DFT results

Task: estimate the HSE06 result for Nb5Hf (space group C2/m).
Answer: lowest ω_opt(Γ) (< 0 if imaginary) 83.49 cm-1

Q: What does PBEsol give for CaPtCuGe2 (space group I-4m2)?
A: The lowest ω_opt(Γ) (< 0 if imaginary) is 32.71 cm-1.